| Crystal | Symmetry | System | Theory | Result | expt. |
|---|---|---|---|---|---|
| elpasolite Cs2NaYBr6 | Fm-3m, No. 225 | - | r2SCAN | electronic permittivity by r2SCAN 2.98 | - |
| MgHg2ZnTe4 | I-42m | - | r2SCAN+rVV10 | volume 32.6 Å³/atom | - |
| CuZn3InS5 | Cm, No. 8 | - | TASK | computed excess of the least direct gap over the band gap in TASK 0.00 eV | - |
| Ti4TaN4 | I4/m | (310) surface | LDA | work function 3.37 eV | - |
| FeSbO4 | I4_1md, No. 109 | - | r2SCAN+U | density 6.03 g/cm³; energy above competing phases -80 meV/atom | FeSbO4 (rutile, P42/mnm): density = 6 g/cm³ (powder) |
| Ag8V7MoF48 | P-1, No. 2 | - | r2SCAN | formation energy -2.53 eV/atom | - |
| BaPd5Si12 | C2/m | - | r2SCAN | volume 17.1 Å³/atom | - |
| MgBeSi2P4 | I-4, No. 82 | - | r2SCAN | density 2.36 g/cm³; energy above competing phases 52 meV/atom; cohesive energy 3.99 eV/atom | - |
| MgBe2Se3 | Cc | - | r2SCAN+rVV10 | volume 19.8 Å³/atom | - |
| Cs3VSe4 | I-43m | - | r2SCAN | volume 40.0 Å³/atom | - |
| YCu3S3 | R-3, No. 148 | neutral Cu vacancy | r2SCAN | change of the net moment by a vacancy 0.00 μB | - |
| (001)-oriented MnCoAl5 surface | Cmcm, No. 63 | slab: large | r2SCAN | adsorption energy of Cl by r2SCAN -2.195 eV | - |